Computed values

Q: What does HISS give for TiVN (P3m1)?
A: The electronic density of states near the Fermi level (within about 0.4 eV) is 0.274 states/eV per atom.

Q: What does LDA (VWN) give for D019 MoCo3?
A: The electronic density of states near the Fermi level (within about 0.4 eV) is 1.026 states/eV per atom and the maximum spin magnetic moment on a single atom is 0.000 μB.

Q: What does PBEsol give for Vac_{Au} (q = 0) (next to 4 Mg and 5 Sc) in MgSc3Au2 (Pmc2_1, No. 26) (24 atoms per supercell)?
A: The electronic density of states near the Fermi level (within about 0.4 eV) is 0.805 states/eV per atom.

Task: estimate the r2SCAN+D3(BJ)-ATM+SOC result for Ta2IrAl3 (P6_3/mmc, No. 194).
Answer: electronic density of states near the Fermi level (within about 0.4 eV) 0.476 states/eV per atom

Task: estimate the SOGGA result for Au_{i} (q = 0) in Au4In7Bi (P-43m, No. 215) (24 atoms per supercell).
Answer: electronic density of states near the Fermi level (within about 0.4 eV) 0.346 states/eV per atom

Q: What does LDA give for Ga_{Au} (q = 0) (4-fold site) in Ba2Au3InGa4 (P-4m2, No. 115) (30 atoms per supercell)?
A: The electronic density of states near the Fermi level (within about 0.4 eV) is 0.474 states/eV per atom.

Q: What does rev-vdW-DF2 give for 1T-PtSe2?
A: The electronic density of states near the Fermi level (within about 0.4 eV) is 0.291 states/eV per atom.

Task: estimate the HISS result for Pd2P (P31m, No. 157).
Answer: electronic density of states near the Fermi level (within about 0.4 eV) 0.353 states/eV per atom

Task: estimate the PBEsol result for Ti_{Zr} in Zr2C (P-3m1, No. 164) (25% Ti doping).
Answer: electronic density of states near the Fermi level (within about 0.4 eV) 0.853 states/eV per atom

Task: estimate the PBEsol result for MgYPt2 (Fm-3m, No. 225).
Answer: electronic density of states near the Fermi level (within about 0.4 eV) 0.448 states/eV per atom

Q: What does SOGGA11 give for B_{i} (q = 0) in V8Zn (I4/mmm, No. 139) (27 atoms per supercell)?
A: The electronic density of states near the Fermi level (within about 0.4 eV) is 1.202 states/eV per atom.

Task: estimate the HSE12 result for a neutral Mg-on-In antisite in Mg4Pd3In (P4/mmm) (32-atom cell).
Answer: electronic density of states near the Fermi level (within about 0.4 eV) 0.279 states/eV per atom

Q: What does BLYP give for Li2IrSi3 (P63/mmc)?
A: The electronic density of states near the Fermi level (within about 0.4 eV) is 0.295 states/eV per atom.

Q: What does HSE06 give for a neutral F vacancy (site 2 of 3) in AgCu4F8 (C2/m) (26-atom cell)?
A: The electronic density of states near the Fermi level (within about 0.4 eV) is 0.170 states/eV per atom, the degree of spin polarisation around E_F is -99.96 %, the total spin moment per cell is 5 μB and the maximum spin magnetic moment on a single atom is 0.812 μB.

Task: estimate the r²SCAN result for Ba4PdAu3 (Pmm2).
Answer: electronic density of states near the Fermi level (within about 0.4 eV) 0.644 states/eV per atom

Q: What does r2SCAN+SOC give for Au_{Mo} in TaMoN (P4/nmm, No. 129) (1 out of 8)?
A: The electronic density of states near the Fermi level (within about 0.4 eV) is 0.349 states/eV per atom.

Q: What does LDA give for VNi2Si3 (R3m)?
A: The electronic density of states near the Fermi level (within about 0.4 eV) is 0.531 states/eV per atom.

Q: What does PBEsol give for Se_{O} (site 3 of 4) in Fe2Bi5O12 (P-1, No. 2) (1 out of 24) (remark: not the ground state; doubtful: it relaxed to a cell whose proportions differ from the given one's by over 8%)?
A: The electronic density of states near the Fermi level (within about 0.4 eV) is 0.288 states/eV per atom, the degree of spin polarisation around E_F is -29.04 %, the total spin moment per cell is 9.749 μB and the maximum spin magnetic moment on a single atom is 1.853 μB.

Task: estimate the r2SCAN-L result for N_{C} (4-fold site) in GeSi3C3Sn (Amm2, No. 38) (1 out of 12).
Answer: electronic density of states near the Fermi level (within about 0.4 eV) 0.065 states/eV per atom

Q: What does r2SCAN+rVV10 give for Mg_{Zn} in Sr3ZnN (R-3m, No. 166) (1 out of 7)?
A: The electronic density of states near the Fermi level (within about 0.4 eV) is 0.710 states/eV per atom.

Q: What does PBEsol give for Vac_{N} (q = 0) (next to 2 Mo and 3 Ta) in Ta2MoN3 (Pmc2_1, No. 26) (24 atoms per supercell)?
A: The electronic density of states near the Fermi level (within about 0.4 eV) is 0.405 states/eV per atom.

Q: What does r²SCAN give for Sb_{Sn} in Ag6InSn (P-6m2, No. 187) (1 out of 6)?
A: The electronic density of states near the Fermi level (within about 0.4 eV) is 0.278 states/eV per atom.

Q: What does N12 give for Ir_{Ru} in Ru (1 out of 36)?
A: The electronic density of states near the Fermi level (within about 0.4 eV) is 0.829 states/eV per atom.

Q: What does rVV10 give for Pt_{Se} (q = 0) (site 2 of 3) in Pt3TeS2Se3 (P3m1, No. 156) (36 atoms per supercell)?
A: The electronic density of states near the Fermi level (within about 0.4 eV) is 0.304 states/eV per atom.